Computed values

crystal, theory, remark, segregation energy from its most stable site in bulk W (negative if bound) [eV]
in-plane N diffusion in the Σ5 (310)/[001] symmetric tilt GB of BCC W, r2SCAN meta-GGA, this method missed its lab check, -2.39